First-principles data

At the r2SCAN+rVV10 level, •C(C)_3 defect near the interface of SiO2 on diamond(111) (0.7 Å into the diamond from interface 1, total charge 0, reaction: C• + H2O → C-OH + H) (remark: one path at one site in one model; an end point may not be fully relaxed; not checked against measurements) shows an initial-state energy on the reaction path, measured from the bare neutral dangling bond and isolated H2O of -0.52 eV, a saddle-point energy relative to the neutral dangling bond and H2O at infinite separation of 2.65 eV and an energy of the final state with respect to the neutral dangling bond plus free H2O of 2.00 eV.

At the r2SCAN level, a near-interface Ge dangling bond with three Ge back-bonds at SiO2/Ge(001) (1.1 Å into the Ge from interface 2, total charge 0, reaction: Ge• + H2O → Ge-OH + H) (remark: one path at one site in one model; the released atom ends up bonded, not free; not checked against measurements) shows an initial-state energy on the reaction path, measured from the bare neutral dangling bond and isolated H2O of -0.46 eV and an energy of the final state with respect to the neutral dangling bond plus free H2O of 0.60 eV.

According to r2SCAN+rVV10, a C dangling bond (backed by three Si, a C adatom over a second-layer C) near the interface of SiO2 on the polar faces of 4H-SiC (0.5 Å into the amorphous SiO2 from interface 1, the Si face, (0001), of 4H-SiC against SiO2, total charge 0, reaction: among the atoms of C• + H2O, a step that breaks Si-C and O-H and forms C-H) (remark: one path at one site in one model; the start is hardly a minimum; not checked against measurements) has an initial-state energy on the reaction path, measured from the bare neutral dangling bond and isolated H2O of -0.29 eV.